Calculated properties

When a MgSnSi₂O₆(001) slab (space group C2/c, monoclinic) (slab thickness = 10.3 Å) is calculated with HSE06 hybrid DFT, the ionization potential (IP) is 6.4 eV.

We ran r²SCAN+D3(BJ) on Nb_W⁰ (site 1 of 2) in NbWS₄ (space group R3m, rhombohedral) (36-atom simulation cell, with respect to the elemental phases) and found that its defect formation enthalpy ΔH_f is -1.0 eV.

We ran r²SCAN+SOC on In_Zn (site 2 of 2) in Rh₃Zn (space group R3̄m, rhombohedral) (1-in-9 replacement) (remark: doubtful: it includes the strain energy of another functional's geometry) and found that its substitution energy E_sub is 0.0 eV.

We ran DFT (PBEsol) on Co_Ni in NiZrGeAs (space group P4/nmm, tetragonal) (1-in-8 replacement) and found that its substitution energy E_sub is 0.1 eV.

When Pb_Lu in zircon LuVO₄ (1-in-6 replacement) is calculated with DFT-LDA (remark: doubtful: it includes the strain energy of another functional's geometry), the substitution energy E_sub is 8.1 eV.

When ZnCdSn₂Sb₄ (space group I4̄, tetragonal) is calculated with r2SCAN meta-GGA, the cell volume per atom is 33 A^3/atom.

When Ag substituting for Ti (site 1 of 8) in Ti2Ta (space group P21/m) (1 in 32) is calculated with r2SCAN meta-GGA, the D(E) averaged from about 0.4 eV below to about 0.4 eV above E_F is 1.357 states/eV per atom.

We ran HSE12s on the (110) surface of CdZnTe2 (space group Pmc21) (7.7 Å film) and found that its calculated lowest direct bandgap is 2.394 eV.

We ran HSEsol on a Ni₂SeTe₂(001) slab (space group P1̄, triclinic) (slab thickness = 14.9 Å) and found that its calculated band-gap energy is 0.0 eV.

We ran PET-OMAD-S (machine-learned potential) on Hᵢ⁰ in Sn₂Sb₂Te₅ (space group P3̄m1, trigonal) (36-atom simulation cell, with respect to the elemental phases) (remark: doubtful: it includes the strain energy of another functional's geometry) and found that its defect formation enthalpy ΔH_f is 0.8 eV.

When Pt₂Ni₅Ga₂ (space group C2/m, monoclinic) is calculated with PET-OMat-S (machine-learned potential), the Voigt–Reuss–Hill shear modulus is 51.13 GPa, the Hill-averaged Young's modulus is 140.6 GPa, the ν_VRH is 0.375, the longitudinal wave speed c_L in a polycrystal is 4.610 km/s, the polycrystalline shear wave velocity is 2.059 km/s and the Debye characteristic temperature from elastic data is 297.3 K.

We ran r2SCAN meta-GGA on Ta3TiVC5 (space group I4mm) and found that its formation energy is -0.8 eV per atom.

We ran r²SCAN+D3(BJ) on MgCd₂Zn₂O₅ (space group I4̄m2, tetragonal) and found that its calculated largest gap near E_F is 0.846 eV and its calculated HOMO-LUMO energy gap ΔE_HL is 0.846 eV.

When an Y₃PSb₂(100) slab (space group I4/mmm, tetragonal) (slab thickness = 6.3 Å) is calculated with r²SCAN+rVV10+SOC (remark: doubtful: the average over energy may be far from the value at the Fermi level itself, and can even change the other way), the D(E) averaged from about 0.2 eV below to about 0.2 eV above E_F is 0.406 states/eV per atom.

We ran DFT (PBEsol) on Al_N⁰ (site 1 of 3) in GaAlBN₃ (space group Cc, monoclinic) (36-atom simulation cell, with respect to the elemental phases) and found that its defect formation enthalpy ΔH_f is 8.7 eV.

We ran r²SCAN+SOC on v_Te⁰ (site 1 of 4) in TiMo₃Te₈ (space group P6̄m2, hexagonal) (36-atom simulation cell, with respect to the elemental phases) (remark: doubtful: it includes the strain energy of another functional's geometry) and found that its defect formation enthalpy ΔH_f is 2.2 eV.

When Cu10In5B5As2S18 (space group P1) (close pair) is calculated with OFR2 (remark: doubtful: it includes the strain energy of another functional's geometry), the pairwise interaction energy ΔE_int (positive = repulsive) is -0.119 eV.

We ran PET-OMat-S (machine-learned potential) on CrIr₄Rh₂Pd (space group P4̄m2, tetragonal) and found that its CrRh₆Pd–CrIr₆Pd mixing energy (P4/mmm endmembers as reference) is -12.47 meV/atom.

We ran DFT (PBEsol) on a Ta₂Al(101) slab (space group I4/mcm, tetragonal) (slab thickness = 9.9 Å) and found that its calculated band-gap energy is 0.0 eV. In the lab, bulk Ta2Al (P42/mnm) shows a band gap of 0 eV (metallic, no gap).

We ran AM05 on Ta₂Ni₃Zn (space group P6₃/mmc, hexagonal) and found that its calculated band-gap energy is 0.0 eV.

When Nb₅WPtAl (space group Pmm2, orthorhombic) is calculated with PET-OMat-S (machine-learned potential), the cell volume per atom is 17 A^3/atom.

When F_O in CaRh₃O₄ (space group Pm3̄n, cubic) (1-in-16 replacement) is calculated with r2SCAN meta-GGA, the substitution energy E_sub is -0.3 eV.

We ran PET-MAD-S 1.6+D3(BJ) (machine-learned potential) on RbAgH₂Br₄ (space group I222, orthorhombic) and found that its Voigt–Reuss–Hill shear modulus is 6.83 GPa, its Hill-averaged Young's modulus is 17.76 GPa, its ν_VRH is 0.300, its longitudinal wave speed c_L in a polycrystal is 2.455 km/s, its polycrystalline shear wave velocity is 1.313 km/s and its Debye characteristic temperature from elastic data is 145.6 K.

When HfPtPd2 (space group P4/mmm) is calculated with rMS-RPBEl, the formation energy is -1.0 eV per atom.